{"formula": "FrFe2Te3", "sg": "Cmcm", "xc": "r²SCAN + spin-orbit coupling", "MCA constant [MJ/m³]": 0.46, "MAE [meV per magnetic atom]": 0.29}